Simulation summary

Crystal & System & Theory & Remark & Result \\
\hline
reaction Ru(CH2CHCHCH2)(PhEt)* + O* → Ru(cyclo[C(CHCH3)CHCHCHCHCH])(CH2CHCHCH2)* + OH* on Ru(0001) & PhEt: ethylbenzene & harmonic transition-state theory on optB88-vdW//rev-vdW-DF2 & the same calculation in rev-vdW-DF2 missed its lab check on barriers; a bond is so stretched that an adsorbate may be little more than its pieces; the barrier may be too low, as DFT didn't follow the whole path; the barrier may be far too high, as the path may not begin at the reactant's lowest pose & log10 k_fwd (s⁻¹ per site, unit coverages) at 200 °C -4.8; log10 k_fwd (s⁻¹ per site, unit coverages) at 300 °C -1.8; log10 k_fwd (s⁻¹ per site, unit coverages) at 400 °C 0.3 \\
amorphous InGaZnO_x (In/Ga/Zn molar ratio 10/1/1) & Zn atom (bonded to 5 O; to 4 O without the defect; 3.73 Å from the defect) at an O vacancy (charge +2; the missing O was bonded to 4 In; nearest metals In at 2.0 Å, In at 2.2 Å, In at 2.3 Å, In at 2.3 Å and Ga at 3.4 Å) & HSE06 on r2SCAN geometries & such values missed their lab check; a learned potential made the glass; the sign means little, as η is near 1 & QCC C_Q for Zn-67 -16.7 MHz \\